r²SCAN gives CuAu2Zn8 (C2/m) a width of hyperbolic range of 0.00 eV and a mean interband ε2 from 800 to 2500 nm of 44. r²SCAN predicts that Nb2V3Mo6 (C2/m) has a width of hyperbolic range of 0.00 eV and a mean interband ε2 from 800 to 2500 nm of 51. r²SCAN gives CuZn3Al12 (P4/mmm) a width of hyperbolic range of 0.00 eV and a mean interband ε2 from 800 to 2500 nm of 34. r²SCAN gives Pt3Sn2Ge2 (C2/m) a width of hyperbolic range of 0.00 eV and a mean interband ε2 from 800 to 2500 nm of 33. r²SCAN predicts that LaRh2Cu3 (P6/mmm) has a width of hyperbolic range of 0.00 eV and a mean interband ε2 from 800 to 2500 nm of 45. r2SCAN+rVV10 predicts that Ca2PdIn (R3m) has a width of hyperbolic range of 0.04 eV and a mean interband ε2 from 800 to 2500 nm of 34. r²SCAN gives La2Ni4Al3 (Cmce) a width of hyperbolic range of 0.00 eV and a mean interband ε2 from 800 to 2500 nm of 42. r²SCAN predicts that CuTi4N3 (P63/mmc) has a width of hyperbolic range of 0.00 eV and a mean interband ε2 from 800 to 2500 nm of 47. r²SCAN predicts that CaLa2Cu4Si4 (Immm) has a width of hyperbolic range of 0.00 eV and a mean interband ε2 from 800 to 2500 nm of 30. r²SCAN predicts that Nb7Au (P4/mmm) has a width of hyperbolic range of 0.00 eV and a mean interband ε2 from 800 to 2500 nm of 59. r²SCAN predicts that Y5IrAg4 (P4/mmm) has a width of hyperbolic range of 0.00 eV and a mean interband ε2 from 800 to 2500 nm of 24. r²SCAN predicts that Sc5Zn2Sb (I4/mcm) has a width of hyperbolic range of 0.00 eV and a mean interband ε2 from 800 to 2500 nm of 40. r²SCAN predicts that La3Rh7Au2 (R-3m) has a width of hyperbolic range of 0.00 eV and a mean interband ε2 from 800 to 2500 nm of 57. r²SCAN predicts that ZrNi5Zn7 (Imm2) has a width of hyperbolic range of 0.00 eV and a mean interband ε2 from 800 to 2500 nm of 49. r²SCAN predicts that SrCaSn3 (Cmcm) has a width of hyperbolic range of 0.00 eV and a mean interband ε2 from 800 to 2500 nm of 21. r²SCAN gives Sr2AuIn6 (P-3m1) a width of hyperbolic range of 0.00 eV and a mean interband ε2 from 800 to 2500 nm of 50.